Q: What does transition-state theory on ωB97M-V//r2SCAN+rVV10 give for bis(ethylcyclopentadienyl)ruthenium adsorbed on a full inhibitor layer of (diethylamino)trimethylsilane (bound by SiMe3(NEt2) + H* → SiC3H9* + C4H11N; 2.8 per nm²) on amorphous SiO2 with 4.1 OH per nm² (1.45 nm² cell) (remark: not checked against measurements; one patch of a glass that a learned potential made; the slab has a lower form; with estimated vibrations)?
A: The log10 k_des (k_des in s⁻¹) for desorption of the intact molecule at 150 °C is 10.6, the log10 k_des (k_des in s⁻¹) for desorption of the intact molecule at 250 °C is 12.1 and the log10 k_des (k_des in s⁻¹) for desorption of the intact molecule at 350 °C is 13.1.